## KMg4P3 [R-3m, No. 166]
r²SCAN results
bulk modulus: 44 GPa

## SrY2Zr6N9 [R-3m, No. 166]
r²SCAN results
density: 6.63 g/cm³
energy above competing phases: 16 meV/atom
cohesive energy: 6.71 eV/atom
states at Fermi level: 0.19 per eV per atom

## HgIn14Ge6S28 [P-1, No. 2]
r²SCAN, harmonic results
lowest optical phonon at Γ (negative if imaginary) by r2SCAN: 9 cm⁻¹
highest phonon at Γ without the LO shift by r2SCAN: 324 cm⁻¹
lowest phonon among the waves that double the cell (negative if imaginary) by r2SCAN: -23 cm⁻¹
most imaginary phonon (negative, or 0 if there is none) by r2SCAN: -23 cm⁻¹
top of the phonon spectrum by r2SCAN: 326 cm⁻¹

## Li19Cd10In2Sn8SbS39 [P1, No. 1]
r²SCAN results
volume: 23.1 Å³/atom

## RuInSi2P5 [P1, No. 1]
r²SCAN results
electronic permittivity by r2SCAN: 15.30

## SrMgSn2O6 [P4_2/nmc, No. 137]
HSE results
calculated least direct gap: 3.94 eV

## Cu7Al2O10 [P-1, No. 2]
r²SCAN+U+rVV10 results
remark: the magnetic order is undecided
net moment: 0.05 μB/atom

## Te16SeO47 [C2, No. 5]
r²SCANh results
volume: 11.7 Å³/atom